First-principles data

HISS gives tetragonal GaMoNbSc (P4mm, tetragonal) ((110) biaxial strain, ε = +0.5%) a N(E) within ~0.2 eV of E_F of 0.443 states/eV per atom, an average Fermi velocity of 4.467 10⁵ m/s, a strain energy per atom of 0.125 meV per atom and a half-trace of the in-plane stress tensor (compression negative) of 0.435 GPa.

HSE06 predicts that Sn3Si5 (R3m) has a N(E) within ~0.2 eV of E_F of 0.114 states/eV per atom.